First-principles data

compound	system	method	remark	log10 of the reactive sticking coefficient at 300 °C, neglecting site blocking by the layer
reaction Mo((CH3)3CN)2(N(CH3)2)2* → Mo((CH3)3CN)(N(CH3)2)2* + (CH3)3CN* on Mo(110) precovered with 3.4 C2H5 per nm²	1.75 nm² cell	harmonic transition-state theory on rev-vdW-DF2	this method missed its lab check on clean surfaces' barriers; may be too fast, as any rise to the separated fragments isn't counted	0.0
NH3* decomposition to NH2* + H* over Ru(0001) in the presence of coadsorbed ethylcyclopentadienyl (EtCp) at 1.3 nm⁻²	1.59 nm² cell	harmonic transition-state theory on r2SCAN+rVV10//rev-vdW-DF2	the same calculation in rev-vdW-DF2 missed its lab check on clean surfaces' barriers; any barrier to entering the layer is left out	-3.4